First-principles data

compound; symmetry; case; method; perpendicular relaxation of the outermost aluminum atoms away from the slab's central plane [Å]
CaCr2Al10; P4/nmm; (210) surface, ending in Al (out of 4 Al) over Cr (out of CrAl), Al (out of CrAl), 3 Al (out of 4 Al) and 2 Al; r²SCAN; -0.23